First-principles data

Rb2HfCl2I4 (No. 12), -1% uniaxial strain along [100]
functional: WC
calculated smallest direct gap: 2.383 eV

TiMoAlN (No. 187)
functional: PBEsol
calculated VBM–CBM gap: 0.0 eV

WMoGe4 (No. 12)
functional: r2SCAN
lowest zone-center optical phonon frequency (negative if imaginary): 116.4 1/cm

Ag2Al2SSe3 (No. 5)
functional: PBEsol
remark: without LO-TO splitting
maximum zone-center phonon frequency (no LO-TO splitting): 411 1/cm

Ti6Al2C (No. 189)
functional: HSE06
remark: without LO-TO splitting
maximum zone-center phonon frequency (no LO-TO splitting): 591 1/cm

omega-phase Ti, +2.4% uniaxial strain along [1-100], other dimensions held
functional: HSE06
lowest zone-center optical phonon frequency (negative if imaginary): 52.06 1/cm

CoPt3 (No. 12), +1.2% biaxial strain in the (001) plane
functional: MEAM (force field)
energy relative to the unstrained structure: 3.818 meV per atom
mean in-plane stress (negative in compression): 3.519 GPa

SrRu2GeAs (No. 107)
functional: PET-OMat-S (machine-learned potential)
atomic volume: 20 Å3/atom

Zr2TaRu6In3 (No. 65)
functional: AM05
remark: doubtful: it includes the strain energy of another functional's geometry
ΔHf: -0.3 eV/atom

Mn4Zn3GaGe4 (Amm2)
functional: r2SCAN
calculated VBM–CBM gap: 0.0 eV

KCuH2 (No. 12)
functional: PET-OMAD-S (machine-learned potential)
ΔHf: -0.2 eV/atom

V3Mn6Al2Ga (No. 71)
functional: SevenNet-0 (machine-learned potential)
Voigt–Reuss–Hill shear modulus: 33.00 GPa
VRH Young's modulus: 92.74 GPa
maximum zone-centre phonon frequency ω_max of the modelled cell: 330.3 1/cm
E_mix (ref. VMn2Ga and VMn2Al, both Fm-3m): -6.474 meV per atom
ν_VRH: 0.405
polycrystalline longitudinal sound velocity: 5.513 km s⁻¹